DFT results

orthorhombic RbGeON (space group Pca21) / r²SCAN shifted to the HSE06 gap / refractive index for 589 nm light polarised parallel to the a-axis: 1.87 / refractive index n along [010] at λ = 589 nm: 1.86 / RI at 589 nm (along c): 1.90
cubic La21Mn8C12Bi7 (space group Fm-3m) / r²SCAN / PDOS(E_F) of lanthanum 5d orbitals per eV per atom of La: 0.44 / PDOS(E_F) of lanthanum 4f orbitals per eV per atom of La: 0.044 / PDOS(E_F) of manganese 3d orbitals per eV per atom of Mn: 0.46 / PDOS(E_F) of carbon 2p orbitals per eV per atom of C: 0.10 / PDOS(E_F) of bismuth 6s orbitals per eV per atom of Bi: 0.002 / PDOS(E_F) of bismuth 6p orbitals per eV per atom of Bi: 0.039
Sc6NbAl5 (space group Immm) / r²SCAN / bulk modulus B: 85 GPa
monoclinic Mo(S2O5)(SO4) (space group Cc) / r²SCAN+U / electron effective mass m*: 4.80 m_0
KLiS (space group P63/mmc) / r²SCAN shifted to the HSE06 gap / n_o(589 nm): 1.88 / RI at 589 nm (along c): 1.96
orthorhombic Sc2SiSe (space group Cmcm) / r²SCAN / ε_2^inter(3 eV): 10 / ε_2^inter(5 eV): 9.0
trigonal K3Ti2NbO8 (space group P-3m1) / r²SCAN / m_e* (DOS): 2.4 m_0 / electron effective density of states (Nc) at 300 K: 9.6e+19 cm^-3 / energy separation between the two lowest conduction bands: 0.00 eV / hole effective mass m_h*: 2.4 m_0 / hole DOS mass m_dh: 6.5 m_0 / valence band effective density of states N_v at 300 K: 4.2e+20 cm^-3
Ca3Rh(CN)3 (space group P63/m) / r²SCAN / splitting of the top two valence bands: 0.00 eV